formula, case, theory, remark, result
aqueous oxidation of the Si-Si bond of Si(SiH3)(CH3)(OH)-SiH3 (a cluster model of silicon with carbon) by peracetic acid, "reactants plus 3 explicit H2O, etchant conc. 1 M, multistep oxidative route", LC-ωPBE-D3(BJ)/SMD//B3LYP-D4, this method missed its lab check; the change with temperature is unreliable, "log₁₀(k_TST/s⁻¹) per bond (80 °C, [etchant] = 1 M) -4.4"
the aqueous cleavage of the Mo-O bond of MoO2(OH)-OMoO2OH (a cluster model of MoO3) by Cl⁻, "3 further explicit waters, etchant at 1 mol/L, a path on which the metal first binds the new group", LC-ωPBE-D3(BJ)/SMD//B3LYP-D4, "this method missed its lab check; the change with temperature is unreliable; the metal has fewer neighbors than in many solids, so may react far more easily than its film; the metal may hold too few waters; ωB97M-V's barriers on metals are below measured ones; forms with a further bridge, which can be much lower, were left out", "log₁₀(k_TST/s⁻¹) per bond (80 °C, [etchant] = 1 M) 7.6"
"rupture of the B–O linkage in [B(OH)3-OSiH3]⁻, a molecular cluster model of borosilicate glass, on reaction with OH⁻ under aqueous conditions", "1 M etchant, +3 explicit H2O, dissociative route", LC-ωPBE-D3(BJ)/SMD//B3LYP-D4, this method missed its lab check; the change with temperature is unreliable; continuum solvation is poor at so high a charge, "log₁₀(k_TST/s⁻¹) per bond (80 °C, [etchant] = 1 M) 1.2"
F⁻ attack on GeH3-OH with Ge–O bond breaking in aqueous medium, "associative attack at 1 molar etchant, with 3 more water molecules included explicitly", LC-ωPBE-D3(BJ)/SMD//B3LYP-D4, "this method missed its lab check; the change with temperature is unreliable; rough, as its top isn't a saddle", "log₁₀(k_TST/s⁻¹) per bond (80 °C, [etchant] = 1 M) -1.4"
the aqueous cleavage of the Ge-H bond of GeH(SiH3)2-H (a cluster model of SiGe) by F⁻, "3 further explicit waters, etchant at 1 mol/L, direct path with no adduct", DLPNO-CCSD(T)/CBS//B3LYP-D4 plus ωB97M-V/SMD solvation, this method missed its lab check; the change with temperature is unreliable; ωB97M-V's barriers for Ge and SiGe are far above those from measured etch rates, "log₁₀(k_TST/s⁻¹) per bond (80 °C, [etchant] = 1 M) -18.3"
HF2⁻-induced Si–O scission of Si(NH2)(OH)2-OSiH3 (SiON cluster model) in water, "associative attack at 1 molar etchant, with 3 more water molecules included explicitly", ωB97M-V/C-PCM//B3LYP-D4, "this method missed its lab check; the change with temperature is unreliable; probably overstates the barrier, as another protonated group would leave first", "log₁₀(k_TST/s⁻¹) per bond (80 °C, [etchant] = 1 M) 4.0"
aqueous cleavage of the Si-O bond of Si(CH3)2(OSi(CH3)3)-OSi(CH3)3 by acid hydrolysis with H3O⁺, "with 3 extra water molecules treated explicitly, 1 mol L⁻¹ etchant, direct pathway involving no adduct", ωB97M-V/C-PCM//B3LYP-D4, "this method missed its lab check; the change with temperature is unreliable; the vibrations don't confirm a saddle; probably too high, as the hydronium must stay beside the bond", "log₁₀(k_TST/s⁻¹) per bond (80 °C, [etchant] = 1 M) -2.5; log₁₀(k_TST/s⁻¹) per bond (160 °C, [etchant] = 1 M) -1.4"
the aqueous cleavage of the Si-C bond of Si(OH)F2-CH3 (a cluster model of a low-k organosilicate) by F⁻, "3 further explicit waters, etchant at 1 mol/L, associative path", DLPNO-CCSD(T)/CBS//B3LYP-D4 plus ωB97M-V/SMD solvation, this method missed its lab check; the change with temperature is unreliable, "log₁₀(k_TST/s⁻¹) per bond (80 °C, [etchant] = 1 M) -12.8"
aqueous-phase scission of the silicon–oxygen bond in Si(OSiH3)2(OH)-OSiH3 (a molecular model for SiO2) by H2O2 (whose oxygen–oxygen bond stays intact), "associative attack at 1 molar etchant, with 3 more water molecules included explicitly", ωB97M-V/C-PCM//B3LYP-D4, this method missed its lab check; the change with temperature is unreliable, "log₁₀(k_TST/s⁻¹) per bond (80 °C, [etchant] = 1 M) -1.9"
silicon–carbon bond scission by the HF2⁻ ion in water for SiC or SiCO modeled as the cluster Si(OH)3-C(SiH3)3, "associative attack at 1 molar etchant, with 3 more water molecules included explicitly", PBE0-D3(BJ)/SMD//B3LYP-D4, this method missed its lab check; the change with temperature is unreliable, "log₁₀(k_TST/s⁻¹) per bond (80 °C, [etchant] = 1 M) -0.8"
the aqueous cleavage of the Ge-O bond of Ge(OH)3-OSiH3 (a cluster model of SiGe's oxide) by H2SO4, "3 further explicit waters, etchant at 1 mol/L, its parts already together, associative path", r2SCAN-D4/SMD//B3LYP-D4, this method missed its lab check; the change with temperature is unreliable, "log10 k (Eyring, per bond, k in s⁻¹, 80 °C, 1 M preassociated etchant) 5.5; log10 k (Eyring, per bond, k in s⁻¹, 160 °C, 1 M preassociated etchant) 5.1"
rupture of the silicon–carbon bond of the low-k organosilicate model compound Si(OH)3-CH3 by the F⁻ anion in an aqueous medium, "associative attack at 1 molar etchant, with 3 more water molecules included explicitly", ωB97M-V/C-PCM//B3LYP-D4, this method missed its lab check; the change with temperature is unreliable, "log₁₀(k_TST/s⁻¹) per bond (80 °C, [etchant] = 1 M) -10.9"
H3PO4-mediated Si–N bond scission in the SiCN model cluster Si(OH)3-NHCH3 in water, "associative attack at 1 molar etchant, with 3 more water molecules included explicitly", PBE0-D3(BJ)/SMD//B3LYP-D4, this method missed its lab check; the change with temperature is unreliable; ωB97M-V's Si-N barriers are far below those from measured etch rates, "log₁₀(k_TST/s⁻¹) per bond (80 °C, [etchant] = 1 M) 8.7; log₁₀(k_TST/s⁻¹) per bond (160 °C, [etchant] = 1 M) 9.6"
the aqueous oxidation of the Ge-Si bond of Ge(SiH3)(OH)2-SiH3 (a cluster model of SiGe) by H2O2, "4 further explicit waters, etchant at 1 mol/L, multistep oxidation", ωB97M-V/C-PCM//B3LYP-D4, this method missed its lab check; the change with temperature is unreliable; ωB97M-V's barriers for Ge and SiGe are far above those from measured etch rates, "log₁₀(k_TST/s⁻¹) per bond (80 °C, [etchant] = 1 M) -2.7"
aqueous scission of the indium–nitrogen bond in In(OH)F(H2O)-NHIn(OH)2(H2O) (a molecular model for InN) by HF in the presence of H3O⁺, "with 3 extra waters treated explicitly, 1 mol L⁻¹ preassembled etchant, metal first coordinates the incoming group", LC-ωPBE-D3(BJ)/SMD//B3LYP-D4, "this method missed its lab check; the change with temperature is unreliable; the metal has fewer neighbors than in many solids, so may react far more easily than its film; the metal may hold too few waters; ωB97M-V's barriers on metals are below measured ones; forms with a further bridge, which can be much lower, were left out", "log10 k (Eyring, per bond, k in s⁻¹, 80 °C, 1 M preassociated etchant) 0.5"
acidic hydrolysis of [B(OH)3-F]⁻ at the B-F bond by H3O⁺(aq), "1 M etchant, +3 explicit H2O, dissociative route", DLPNO-CCSD(T)/CBS//B3LYP-D4 plus ωB97M-V/SMD solvation, this method missed its lab check; the change with temperature is unreliable, "log₁₀(k_TST/s⁻¹) per bond (80 °C, [etchant] = 1 M) 5.8; log₁₀(k_TST/s⁻¹) per bond (160 °C, [etchant] = 1 M) 5.9"